DFT results

Within r²SCAN, LiYPt2Ga2 (P-3m1, No. 164) is found to have a lithium electric field gradient (Vzz) of 0.02 ×10²¹ V/m², an yttrium electric field gradient (Vzz) of -3.08 ×10²¹ V/m², an electric field gradient asymmetry η at the yttrium nucleus of 0.00, a gallium electric field gradient (Vzz) of 8.94 ×10²¹ V/m², an electric field gradient asymmetry η at the gallium nucleus of 0.00 and an absolute value of the nuclear quadrupole coupling constant of gallium of 36.9 MHz.